MS-PBEl gives Al3 V2 (C2/m) a volume of 15 Å³/atom.